Calculated properties

silver manganese fluoride (AgMnF4) [No. 14] was studied in HSE06, where its theoretical bandgap equals 2.92 eV.